Computed values

orthorhombic VFeIrNi [Pmmm], (001) biaxial strain, ε = -1% by r²SCAN (remark: doubtful) → volume 12 Å³/atom
orthorhombic Nb4CrB6 [Cmmm] by MS0 → density of states within about 0.4 eV of the Fermi level 0.264 states/eV per atom, spin polarisation near the Fermi level 18.28 %, largest spin moment on one atom 2.213 μB
trigonal Ga3PAsSb [P3m1] by PET-OMat-S (machine-learned potential) → elastic constant C44 31.34 GPa, Poisson's ratio (Hill average) 0.246, Vickers hardness (empirical estimate) 5.085 GPa, longitudinal speed of sound in a polycrystal 4.531 km/s, transverse speed of sound in a polycrystal 2.630 km/s, elastic Debye temperature 297.8 K
hexagonal NaInAsH [P63mc] by TPSSh → calculated band gap 1.5 eV
cubic sulfurous anhydride (SO2) [Fm-3m] by r2SCAN+D3(BJ) (remark: doubtful: the gap is so narrow that the bands may be crossed or inverted) → calculated smallest direct gap 0.922 eV
triclinic CsIBr6 [P-1], P-1 symmetry prior to optimization by LDA → calculated smallest direct gap 1.631 eV
Ba2OsN2 [I4/mmm] by PBEsol → volume 22 Å³/atom
CaLaGaPb [Amm2] by HSE06 → formation energy -0.7 eV/atom
tetragonal Ti5Se4 [I4/m] by PBEsol → density of states within about 0.2 eV of the Fermi level 0.723 states/eV per atom
rhombohedral Al2SbBi [R-3m] by r²SCAN → density 6.451 g/cm³, mean distance to the nearest neighbour 2.882 Å, lattice constant a 4.078 Å, lattice constant c 20.62 Å, mean distance from the Al site to its 6 nearest neighbours 2.917 Å
rhombohedral Ba6Tc2N6O [R-3] by r²SCAN → formation energy -1.1 eV/atom
Ta3CrAl2C2 [P3m1] by PBEsol → density of states within about 0.2 eV of the Fermi level 0.404 states/eV per atom, shear modulus (Hill average) 128.3 GPa, Young's modulus (Hill average) 317.3 GPa, elastic constant C11 356.0 GPa, elastic constant C12 115.0 GPa, elastic constant C13 133.7 GPa